Computed values

Within r2SCAN, the dilute point defect C_O in rutile IrO2 is found to have an enthalpy of solution at saturation of 2.91 eV and a ΔV on adding the solute of 1.8 Å³ per solute atom.
Within r2SCAN, the (110) surface of W3Si4 in I4/mmm (ending in W3Si4 over W3Si4) is found to have a work function of 4.4 eV.
Within r2SCAN with HSE06 band edges, the point defect Al_Mg in trirutile-type Ta2MgO6 (at the defect's most favorable μ limit) (remark: further charges may be stable) is found to have a defect formation enthalpy with the Fermi energy at midgap of -1.20 eV.
Within r2SCAN with HSE06 band edges, the point defect P_Si in orthorhombic CaSiN2 (growth environment most conducive to this defect, lattice site 8c (0.23, 0.52, 0.81)) (remark: further charges may be stable) is found to have a formation energy E_f of the defect with charge +1 for a Fermi level at the top of the valence band of -2.01 eV and a formation energy E_f of the defect with charge -1 for a Fermi level at the top of the valence band of 6.07 eV.